Simulation summary

Si–Ge bond cleavage in Si(GeH3)2(OH)-GeH3 (a cluster model of SiGe) by OH⁻ in aqueous solution, associative attack at 1 molar etchant, with 3 more water molecules included explicitly by PBE0-D3(BJ)/SMD//B3LYP-D4 (remark: this method missed its lab check) -> Gibbs energy of the product complex relative to the separated reactants (25 °C) -65.2 kJ/mol
the aqueous cleavage of the Ge-O bond of Ge(OH)3-OGeH3 (a cluster model of GeO2) by H3PO4, 3 further explicit waters, etchant at 1 mol/L, associative path by r2SCAN-D4/SMD//B3LYP-D4 (remark: this method missed its lab check) -> Gibbs energy of the product complex relative to the separated reactants (25 °C) 10.2 kJ/mol
Si-O bond breaking (Zr silicate cluster: Si(OH)3-OZr(OH)3, etching species: HF2⁻, solvent: water), associative attack at 1 molar etchant, with 3 more water molecules included explicitly by LC-ωPBE-D3(BJ)/SMD//B3LYP-D4 (remark: this method missed its lab check; includes the metal's uptake of water; the metal may hold too few waters; forms with a further bridge, which can be much lower, were left out) -> Gibbs energy of the product complex relative to the separated reactants (25 °C) -28.3 kJ/mol
the aqueous cleavage of the Si-Si bond of SiH2(OH)-SiF3 (a cluster model of silicon) by HF, 3 further explicit waters, etchant at 1 mol/L, associative path by LC-ωPBE-D3(BJ)/SMD//B3LYP-D4 (remark: this method missed its lab check) -> Gibbs energy of the product complex relative to the separated reactants (25 °C) -91.2 kJ/mol
the aqueous oxidation of the In-As bond of In(OH)2(H2O)-AsH2 (a cluster model of InAs) by H2O2, 3 further explicit waters, etchant at 1 mol/L, multistep oxidation by LC-ωPBE-D3(BJ)/SMD//B3LYP-D4 (remark: this method missed its lab check; includes the metal's uptake of water; the metal may hold too few waters) -> Gibbs energy of the product complex relative to the separated reactants (25 °C) -282.0 kJ/mol
Si–O bond cleavage in Si(OSiH3)2(OCH3)-OSiH3 (a cluster model of SiO2) by HF together with H3O⁺ in aqueous solution, associative mechanism, 3 additional explicit waters, preformed etchant complex at 1 mol/L by PBE0-D3(BJ)/SMD//B3LYP-D4 (remark: this method missed its lab check) -> Gibbs energy of the product complex relative to the separated reactants (25 °C) 22.4 kJ/mol
aqueous-phase rupture of the Sn–O linkage in Sn(OH)3-OSn(OH)3, a cluster mimicking SnO2, by HF2⁻ in the presence of NH4⁺, route starting with metal binding of the new group, in 1 M pre-associated etchant with 3 extra explicit solvent waters by r2SCAN-D4/SMD//B3LYP-D4 (remark: this method missed its lab check; includes the metal's uptake of water; the metal may hold too few waters; forms with a further bridge, which can be much lower, were left out) -> Gibbs energy of the product complex relative to the separated reactants (25 °C) -111.5 kJ/mol
Ge-Ge bond cleavage in Ge(GeH3)(OH)2-GeH3 (a cluster model of germanium) by OH⁻ in aqueous solution, associative attack at 1 molar etchant, with 3 more water molecules included explicitly by ωB97M-V/C-PCM//B3LYP-D4 (remark: this method missed its lab check) -> Gibbs energy of the product complex relative to the separated reactants (25 °C) -2.4 kJ/mol
nucleophilic cleavage by F⁻ of the Si–N bond in the Si(NH2)3-NHSi(NH2)3 cluster model of Si3N4 in aqueous media, associative attack at 1 molar etchant, with 3 more water molecules included explicitly by r2SCAN-D4/SMD//B3LYP-D4 (remark: this method missed its lab check) -> Gibbs energy of the product complex relative to the separated reactants (25 °C) 34.9 kJ/mol
aqueous cleavage of the Al-O bond of Al(OH)2(H2O)-OSi(OH)3 (a cluster model of a silicate of Al) by NH2OH (by its O), 3 added explicit waters, c(etchant) = 1 mol/L, via initial addition of the new group to the metal by ωB97M-V/SMD//B3LYP-D4 (remark: this method missed its lab check; includes the metal's uptake of water; the metal may hold too few waters; forms with a further bridge, which can be much lower, were left out) -> Gibbs energy of the product complex relative to the separated reactants (25 °C) -6.1 kJ/mol
aqueous Si–Si hydrolysis of the silicon model cluster Si(SiH3)2(OH)–SiH3, associative mechanism, in pure water, 4 extra water molecules treated explicitly by ωB97M-V/C-PCM//B3LYP-D4 (remark: this method missed its lab check) -> Gibbs energy of the product complex relative to the separated reactants (25 °C) -71.7 kJ/mol
the aqueous cleavage of the Zr-O bond of Zr(OH)3-OSi(OH)3 (a cluster model of a silicate of Zr) by HF with H3O⁺, 3 further explicit waters, etchant at 1 mol/L, its parts already together, a path on which the metal first binds the new group by PBE0-D3(BJ)/SMD//B3LYP-D4 (remark: this method missed its lab check; includes the metal's uptake of water; the metal may hold too few waters; forms with a further bridge, which can be much lower, were left out) -> Gibbs energy of the product complex relative to the separated reactants (25 °C) -68.6 kJ/mol